Measurements on undoped HfS3 (ZrSe3 type, P21/m) find an optical gap of 1.95 eV (diffuse reflectance spectroscopy). TASK predicts that a lutetium substitutional on hafnium in HfS3 (hafnium sulfide) (P21/m) (1 in every 8 substituted) (remark: doubtful: the moment doesn't fit the electron count, so bands are partly filled on this k-mesh) has a calculated largest energy gap near the Fermi level of 1.821 eV and a calculated HOMO-LUMO energy gap ΔEHL of 0.000 eV.
r2SCAN-L predicts that the (100) facet of intermetallic V10Mo (C2/m) (film thickness 10.6 Å) has an electron work function of 3.6 eV.
vdW-DF2 gives a germanium substitutional on aluminum (site 1 of 3) in intermetallic RuCu4Al10 (I4/mmm) (1 in every 20 substituted) (remark: doubtful: it includes the strain energy of another functional's geometry) a ΔE_sub of 0.9 eV.
SG4 predicts that a 2D form of Bi2Sb4SeTe8 (C2/m) (2-layer) has a calculated Eg (direct) of 0.431 eV.
r2SCAN+SOC predicts that MgZr3N4 (I4/mmm) has a density of electronic states g(E) within roughly 0.4 eV on either side of the Fermi level of 0.212 states/eV per atom.
HSE06+D3 predicts that Sb6STe8 (Cm) has an average interlayer spacing of 10.23 Å.
r2SCAN meta-GGA predicts that the (010) surface of Mn2SbVO6 (P21/c) (5.4 Å film) (remark: not the ground state) has a valence band maximum below the vacuum level of 5.8 eV.
r2SCAN meta-GGA predicts that a neutral copper vacancy defect in intermetallic ZrCu2Zn (Fm-3m) (cell size N_atoms = 32) has a density of electronic states g(E) within roughly 0.4 eV on either side of the Fermi level of 0.417 states/eV per atom.
r2SCAN+rVV10 gives a rhenium substitutional on antimony (site 1 of 2) in hexagonal GeSb4Te7 (1 in every 12 substituted) (remark: doubtful) a total spin magnetic moment of the cell of 0.444 μ_B and a maximum local spin moment of 0.224 μ_B.
r2SCAN+D3(BJ) gives a 2D form of Zr2S3Se (Pmn21) (1-layer) an energy of cleavage of 0.3 J/m2.
r2SCAN-L gives L12 Pt3Sn a density of electronic states g(E) within roughly 0.4 eV on either side of the Fermi level of 0.335 states/eV per atom.
r2SCAN+SOC predicts that a hafnium substitutional on scandium (8-fold site) in Sc5Si3 (scandium silicide) (P63/mcm) (1 in every 30 substituted) has a density of electronic states g(E) within roughly 0.4 eV on either side of the Fermi level of 0.616 states/eV per atom.
Experimentally, Nb2O5 (phase not stated) has a formation enthalpy of -463.2 kcal/mol (298 K). DFT-LDA gives zeta-Nb2O5 (remark: doubtful: it includes the strain energy of another functional's geometry) a formation energy of -3.1 eV atom⁻¹.
r2SCAN meta-GGA predicts that the (101) facet of Sc3GeN (P4/mbm) (film thickness 5.3 Å) has an electron work function of 2.9 eV.
HSEsol predicts that the (001) facet of K2MgH4 (potassium magnesium hydride) (I4/mmm) (film thickness 6.7 Å) has a calculated bandgap of 3.5 eV.
r2SCAN meta-GGA predicts that the (010) facet of Pb3SnSe4 (lead tin selenide) (C2/m) (film thickness 10.7 Å) (remark: doubtful: the gap is so narrow that the bands may be crossed or inverted) has a calculated bandgap of 0.0 eV.
PBEsol+U gives the (010) facet of TiRuO3 (titanium ruthenium oxide) (P21/m) (film thickness 11.0 Å) a valence band maximum below the vacuum level of 3.8 eV.
r2SCAN+rVV10 predicts that a neutral native sulfur interstitial in Hg3Zn5SSe7 (Pm) (relative to the pure elements, supercell of 32 atoms) has an energy of formation of 1.4 eV.
r2SCAN meta-GGA predicts that the (010) facet of CsHO (Pnma) (film thickness 8.6 Å) has a conduction band minimum below the vacuum level of 0.5 eV.
MS0 gives V2W3N5 (vanadium tungsten nitride) (Cm) a density of electronic states g(E) within roughly 0.4 eV on either side of the Fermi level of 0.501 states/eV per atom.
HSE06 hybrid DFT predicts that the (001) facet of CsYbI3 (cesium ytterbium iodide) (Pnma) (film thickness 16.6 Å) (remark: 4f levels left out) has a calculated Eg (direct) of 4.727 eV.
r2SCAN+rVV10 gives the (100) facet of La3Fe2N3P2 (I4/mmm) (film thickness 7.5 Å) an electron work function of 2.8 eV.
DFT-LDA predicts that the (11-20) surface of KLi2AsBr6 (R-3) (13.4 Å film) has a calculated bandgap of 2.6 eV.
DFT (PBEsol) predicts that Ba3SrZn3F14 (P31m) has a formation energy of -3.2 eV atom⁻¹.